Calculated properties

Calculations on MoCl3* dissociation to MoCl2* + Cl* at the (321) surface of molybdenum with harmonic transition-state theory on RPBE//rev-vdW-DF2 (remark: no saddle, as the path falls straight to the products; a reactant or product has no intact minimum; further bonds break past the saddle) yield a log10 of the backward rate constant in s⁻¹ (300 °C, per site at unit coverages) of 3.7. Calculations on Ru(CH3)Cl3* → RuCl3* + CH3* on Al-terminated RuAl(100) with harmonic transition-state theory on RPBE//rev-vdW-DF2 (remark: a bond is so stretched that an adsorbate may be little more than its pieces; further bonds break past the saddle) yield a log10 of the backward rate constant in s⁻¹ (300 °C, per site at unit coverages) of 0.9.